Simulation summary

Within r²SCAN+rVV10, the etch step (*O)Si(OH)3 + HF(g) → *OH + SiF(OH)3(g) (HF breaking the last Si-O back bond; once the site has reacted with 1 H2O) on SiO2(0001) (α-quartz, 9.7 geminal SiOH/nm²) (1.44 nm² slab model) is found to have a zero-point correction to the activation barrier (from the adsorbed state) of -0.05 eV, a zero-point correction to the transition-state energy (relative to the separated reactants) of 0.04 eV, a zero-point correction to the adsorption energy before reaction of 0.09 eV and a zero-point correction to the reaction energy (from the separated reactants to the separated products) of 0.04 eV.

Within r²SCAN+rVV10, the reaction SbH3(g) → SbH2* + H* (dissociative adsorption) at the two atoms of one dimer (bare Si and bare Si) on H-terminated Si(001)-(2×1) except at the reaction site (lateral cell area of 2.36 nm²) is found to have a zero-point correction to the activation barrier (from the adsorbed state) of -0.06 eV, a zero-point correction to the transition-state energy (relative to the separated reactants) of -0.01 eV, a zero-point correction to the adsorption energy before reaction of 0.06 eV and a zero-point correction to the reaction energy (from the separated reactants to the product) of 0.08 eV.

The etch step (*N)2GeF2 + HF(g) + H2O(g) → (*N)GeF3···*NH + H2O(g) (HF adding across the Ge-N back bond, with H2O as the proton's relay; once the site has reacted with 1 HF; Ge in place of the reacting Si atom; the site also has a dative bond to *NH2) on β-Si3N4(0001) surface with 6.0 NH2 groups and 6.0 NH groups per nm² (1.50 nm² slab model) was studied in r²SCAN+rVV10 (remark: a lower adsorbed state, with the proton already passed, may exist), where its zero-point correction to the activation barrier (from the adsorbed state) equals -0.13 eV and its zero-point correction to the co-adsorption energy of both molecules before reaction equals 0.17 eV.

The reaction H* + H* → H2(g) (recombinative desorption) at two top atoms that surface each other across a trough (Si-H and Ge-H) on H-passivated Si(110) (lateral cell area of 1.25 nm²) was studied in r²SCAN+rVV10, where its zero-point correction to the activation barrier equals -0.09 eV and its zero-point correction to the reaction energy (to the separated products) equals -0.15 eV.

The etch step NF3(g) → 3 F (each on 1 Ga) + N (on 1 N), which frees N2 (NF3 breaking its N-F bond) on clean GaN(10-10) surface (0.99 nm² slab model) was studied in r²SCAN+rVV10, where its zero-point correction to the activation barrier (from the adsorbed state) equals -0.06 eV, its zero-point correction to the transition-state energy (relative to the separated reactants) equals -0.02 eV, its zero-point correction to the adsorption energy before reaction equals 0.04 eV and its zero-point correction to the reaction energy (from the separated reactants to the product) equals 0.01 eV.

The reaction SiH3* → SiH* + H2(g) (elimination from an adsorbed fragment; the group's H leaves with one of its own H atoms) at the two atoms of one dimer (Ge-SiH3 and Ge-H) on otherwise H-covered Ge(001)-2×1 (2.56 nm² cell) was studied in r²SCAN+rVV10, where its zero-point correction to the activation barrier equals -0.11 eV and its zero-point correction to the reaction energy (to the separated products) equals -0.16 eV.

Within r²SCAN+rVV10, the etch step *Hf + *OH + HCl(g) + H2O(g) → *Hf-Cl + H2O(g) + H2O(g) (HCl turning OH into H2O, with H2O as the proton's relay) on aminated monoclinic-phase HfO2(001) whose surface holds 3.8 bridging NH2 and 3.8 bridging OH per nm² (A = 1.06 nm² per surface cell) (remark: the surface is metastable, as it has a lower form) is found to have a zero-point correction to the activation barrier (from the adsorbed state) of -0.03 eV, a zero-point correction to the transition-state energy (relative to the separated reactants) of 0.12 eV and a zero-point correction to the co-adsorption energy of both molecules before reaction of 0.14 eV.

Within r²SCAN+rVV10, the etch step (*C)3Si(OH) + H2O(g) + H2O(g) → (*C)2Si(OH)2 + *CH + H2O(g) (H2O breaking the Si-C back bond, with a second H2O as the proton's relay) on (0001)-oriented 4H-SiC whose topmost Si atoms each carry one OH (0.98 nm² slab model) (remark: on the hexagonally stacked one of this polytype's two terraces; the saddle covers only a later part of the step) is found to have a zero-point correction to the activation barrier (from the adsorbed state) of -0.12 eV and a zero-point correction to the transition-state energy (relative to the separated reactants) of 0.11 eV.